Crystal  System  Theory  Remark  Result
Si(100)-(2×1), with one H on each dimer atom  reaction Si-H* + Hf(NEt2)4 → Si-Hf(NEt2)3* + HNEt2 (ligand exchange on a hydrogen-ended surface), 1.18 nm² cell  ωB97M-V//r2SCAN+rVV10  not checked against measurements; a lower path may exist; crowded by its periodic images  activation energy from the adsorbed state 0.93 eV; transition state energy with respect to the isolated reactants -0.17 eV; activation energy of the reverse reaction starting from the adsorbed products 0.52 eV
OH-terminated amorphous SiO2 (4.1 OH nm⁻²)  etch step (*O)2SiF2 + COF2(g) → (*O)SiF3 + *OCOF (COF2 breaking the Si-O back bond; once the site has reacted with 1 HF), Si site, starting coordination 2 F (1.57, 1.58 Å) + 2 O (1.59, 1.61 Å), rupture of the 1.61 Å bond, lateral cell area 1.45 nm²  RPBE//r2SCAN+rVV10  r2SCAN+rVV10 missed its lab check on barriers; one patch of a glass that a learned potential made; one site of one small amorphous model; the surface is metastable, as it has a lower form  activation energy from the adsorbed state 2.32 eV; barrier height relative to the separated reactants 2.25 eV; reverse activation energy 2.35 eV
Si0.5Ge0.5(100), with OH on each dimer's Si and H on its Ge, on alternate sides of the row  etch step (*Ge)2(*GeH)Si(OH) + HF(g) → (*Ge)2(*GeH)SiF + H2O(g) (HF replacing OH), at the Si that starts bonded to O at 1.66, Ge at 2.39, Ge at 2.39 and Ge at 2.46 Å, whose 1.66 Å bond breaks, 1.22 nm² cell  r2SCAN+rVV10  this method missed its lab check on barriers; one random arrangement of the alloy  activation energy from the adsorbed state 1.13 eV; barrier height relative to the separated reactants 0.42 eV; reverse barrier height measured from the adsorbed product state 1.29 eV
β-Si3N4(0001) with 6.0 NH2 and 6.0 NH per nm²  reaction N-H* + Si(OEt)4 → N-Si(OEt)3* + EtOH (first ligand exchange), 1.50 nm² cell  HSE06-D3(BJ)//r2SCAN+rVV10  r2SCAN+rVV10 missed its lab check on barriers; a higher saddle may lie on the way  activation energy from the adsorbed state 1.25 eV; transition state energy with respect to the isolated reactants 0.36 eV; activation energy of the reverse reaction starting from the adsorbed products 0.85 eV; energetic span δE, max(Ej − Ei) with state j after state i, desorption included 1.25 eV
α-Al2O3(0001), hydroxylated, 15.3 bridging OH groups/nm²  reaction O-H* + ZnEt2 → O-ZnEt* + C2H6 (first ligand exchange), lateral cell area of 1.37 nm²  HSE06-D3(BJ)//r2SCAN+rVV10  r2SCAN+rVV10 missed its lab check on barriers  activation energy from the adsorbed state 0.76 eV; transition state energy with respect to the isolated reactants -0.24 eV; activation energy of the reverse reaction starting from the adsorbed products 1.78 eV; energetic span δE, max(Ej − Ei) with state j after state i, desorption included 0.76 eV
amorphous HfO2 surface with an OH density of 6.7 nm⁻²  reaction tBuCOOH → O2CtBu* + H* (by O-H scission; tBuCOOH = pivalic acid), slab cell with a surface area of 1.19 nm²  r2SCAN+rVV10  this method missed its lab check on barriers; a lower path may exist; an unconfirmed saddle; one patch of a glass that a learned potential made; other bonds change too  activation barrier from the adsorbed state 0.13 eV; TS energy relative to separated reactants -1.44 eV